| crystal | space group | method | n(Ba 5p) per atom summed over filled states | occupied Ba 5p band centre relative to E_F [eV] | n(Ag 4d) per atom summed over filled states | occupied Ag 4d band centre relative to E_F [eV] | n(In 5s) per atom summed over filled states | occupied In 5s band centre relative to E_F [eV] |
|---|---|---|---|---|---|---|---|---|
| Ba2MgAg3In4 | No. 115 | DFT (r2SCAN) | 6.0 | -13.74 | 9.8 | -4.88 | 1.5 | -5.29 |